Formula & Symmetry & System & Functional & Remark & Result \\
\hline
monoclinic Al₆P₃SbAs₂ & Cm & fixed Ga₆P₃SbAs₂ cell & HSEsol & - & calculated minimum direct band gap 1.721 eV \\
orthorhombic BeZn₃S₂Se₂ & Amm2 & - & r²SCAN & - & static dielectric constant 8.7 \\
tetragonal Ti₂Rh₄Ni₂B & I4/mmm & - & HISS & - & calculated energy band gap 0.00 eV \\
monoclinic Ta₂WN₃ & Cm & - & PET-OMAD-S (machine-learned potential) & without LO-TO splitting & highest-frequency Γ mode without LO–TO splitting 566 cm⁻¹ \\
Na3AgAu2C6 & C2/m & - & r²SCAN & - & ΔH_f 0.19 eV/atom \\
tetragonal MgCdSi₂As₄ & I4̄ & - & mBEEF & - & volume per atom 23.6 A^3/atom \\
Ba2SCl2 & P-3m1 & - & HSE06+D3 & - & volume per atom 32.3 A^3/atom \\
NaTl2TaO4 & Cm & - & TPSS & doubtful: it includes the strain energy of another functional's geometry & ΔH_f -1.81 eV/atom \\
monoclinic Al₅AsSb₄ & Cm & - & SOGGA & - & volume per atom 27.7 A^3/atom \\
monoclinic WMo₂S₄Te₂ & Cm & - & r2SCAN+D3(BJ) & - & effective mass of electrons 0.63 mₑ \\
orthorhombic InGa₂Al₂P₅ & Imm2 & - & PBEsol & - & volume per atom 21.2 A^3/atom \\
orthorhombic Y₂SeSCl₂ & Pmm2 & - & r²SCAN & - & calculated energy band gap 3.02 eV \\
tetragonal WPd₃ & I4/mmm & +2% axial strain in the [110] direction & r²SCAN & - & ⟨ε_⊥⟩ -0.628 % \\
trigonal Cs₂LiInF₆ & P3̄m1 & - & vdW-DF-cx & - & volume per atom 18.2 A^3/atom \\
tetragonal Ti₅W₃ & P4/mmm & - & r²SCAN & - & volume per atom 16.4 A^3/atom \\
Mo6IrAl & Pm-3 & - & r²SCAN & - & λ_e-ph 1.025; electron mean free path (EMFP) at 300 K 1.916 nm \\
triclinic SrAgI₆ & P1̄ & - & PET-OMAD-S (machine-learned potential) & - & Θ_D (elastic) 89.59 K \\
tetragonal Tl₂CuSbS₄ & I4̄2m & - & HSE06 & doubtful & calculated minimum direct band gap 0.897 eV \\
orthorhombic Hf₂TiZr₆Ag₃ & Cmmm & -1.5% equibiaxial strain in (001) & r²SCAN & - & calculated energy band gap 0.00 eV \\
hexagonal V₃C₂Si & P6₃/mmc & - & HSE06 & without LO-TO splitting & highest-frequency Γ mode without LO–TO splitting 723 cm⁻¹ \\
Pt4GaSi & P4/mmm & - & HSE06 & - & volume per atom 15.7 A^3/atom \\
tetragonal MnOsAl & P4/nmm & - & r²SCAN & - & volume per atom 12.5 A^3/atom \\
hexagonal Co₃N & - & +1.5% axial strain in the [0001] direction & r²SCAN & - & volume per atom 9.6 A^3/atom \\
GaAl2PAs2 & P3m1 & - & PBEsol & - & bulk modulus K 76 GPa \\